Within r²SCAN on HSE06 geometries, Si$_{\mathrm{C}}$-Ti$_{\mathrm{Si}}$ in 4H-SiC (4H polytype, charge -1, spin 1/2, on the quasi-cubic site of C and the quasi-cubic site of Si, about Cs symmetry, nucleus: Si with 4 C at 1.84 to 1.89 Å, 3.16 Å from the atom with the most spin, mean of 2 alike) (remark: a mean over unlike nuclei or directions; the isotropic part lacks core polarization) is found to have an isotropic ²⁹Si hyperfine coupling a of -15.3 MHz and an axial ²⁹Si hyperfine coupling b (A∥ = a + 2b) of -0.75 MHz.